Calculated properties

| formula | space group | method | result | measured |
|---|---|---|---|---|
| Y2HfCu4Ge4 | Imm2 | DFT (r2SCAN) | enthalpy of formation -0.60 eV atom⁻¹ | - |
| orthorhombic MnVO4 | Imma, No. 74 | r2SCAN+U | ΔG_OH* 1.50 eV; overpotential for the oxygen evolution reaction (OER) 0.95 V; Gibbs free energy change for converting adsorbed OH to adsorbed O 2.18 eV | - |
| Sn2AsTe4 | C2/m | r2SCAN+rVV10 | volumetric mass density 6.28 g/cc; energy relative to competing phases 70 meV atom⁻¹; cohesive energy (E_coh) 2.96 eV atom⁻¹; DOS at EF 0.34 per eV per atom | - |
| trigonal Pb2Bi2Te5 | P-3m1, No. 164 | r2SCAN+rVV10 | volumetric mass density 7.80 g/cc; energy relative to competing phases 3 meV atom⁻¹; cohesive energy (E_coh) 2.99 eV atom⁻¹ | Pb2Bi2Te5 (Pb2Bi2Se5 type, P-3m1): density = 8.1 g/cm³ (film, from lattice parameters, electron diffraction) |